| Compound | Space group | Case | Theory | Remark | Result |
|---|---|---|---|---|---|
| orthorhombic MgAlGaO4 | Imma, No. 74 | - | GGA-PBEsol | - | low-frequency dielectric constant 9.2 |
| orthorhombic HfSn2GeO8 | Cmm2, No. 35 | - | GGA-PBEsol | doubtful: it includes the strain energy of another functional's geometry | ΔE_f -2.22 eV atom⁻¹ |
| rhombohedral PbZnSSe | R3m, No. 160 | - | PET-MAD-S 1.6 (machine-learned potential) | - | ΔE_f -0.65 eV atom⁻¹ |
| monoclinic SiBr3 | C2/m, No. 12 | +1.12% shear, axes [100] and [010] | r²SCAN+D3(BJ) | - | average nearest-neighbor distance 2.202 Å; minimum first-shell coordination distance d_min of Si 2.202 Å; longest Si–X distance (X = first-shell neighbor) 2.326 Å |
| Pt7NiGe4Si4 | Pm | +0.5% biaxial strain in the (001) plane | GGA-PBE | - | volume 15.8 Å³ per atom |
| trigonal MgCdZnTe3 | P3m1, No. 156 | - | DFT-LDA | - | volume 31.2 Å³ per atom |
| hexagonal NbTaN2 | P-6m2, No. 187 | ε_biax = -1% in the (0001) plane | PET-OMAD-S (machine-learned potential) | - | energy difference ΔE with respect to the unstrained lattice 4.028 meV per atom; average of the two in-plane principal stresses (tension taken as positive) -6.331 GPa |
| rhombohedral NiAl3 | R-3m, No. 166 | - | r2SCAN meta-GGA | - | DOS within ~0.2 eV of E_F 0.279 states/eV per atom; average v_F 7.341 10⁵ m/s |